DFT results

According to r2SCAN+rVV10, Mo3RbTe3 (space group P63/m) has a compression modulus of 34 GPa.

At the r2SCAN level, La2C3N6 (space group R-3c) shows a compression modulus of 68 GPa.

According to r2SCAN+U, vanadomalayaite (VCaSiO5) has a compression modulus of 141 GPa.

At the r2SCAN level, ZnPdMgSr (space group R3m) shows a compression modulus of 44 GPa.